We ran r2SCAN+rVV10 on Fe2Ga2S5 (P-3m1, No. 164) (+1.2% uniaxial strain along [11-20]) (remark: not the ground state) and found that its lattice parameter a is 3.622 Å, its c is 15.01 Å, its crystallographic density Dx is 3.974 g/cc, its avg. NN distance rNN is 2.320 Å, its shortest Ga–neighbor distance in the first coordination shell is 2.200 Å and its maximum distance from Ga to its first-shell neighbors is 2.336 Å.